Calculated properties

Formula & Symmetry & System & Functional & Change of the net moment by a vacancy [μB] \\
\hline
AgF$_{3}$Mg & Pnma, no. 62 & neutral missing Ag atom & r2SCAN+rVV10 & 1 \\
C16 Al$_{2}$Cu & - & neutral missing Cu atom & DFT-r2SCAN & 0.00 \\
ZrNbC2 & R-3m & neutral C vacancy & DFT-r2SCAN & 0.00 \\
La3Ni2Si2N3 & I4/mmm & neutral N vacancy & DFT-r2SCAN & 0.98 \\
Cl$_{3}$LiZn & Cmc2$_{1}$, no. 36 & neutral missing Zn atom & DFT-r2SCAN & 0.00 \\
Cd2GeS4 & I-42m & neutral S vacancy & DFT-r2SCAN & 0.00 \\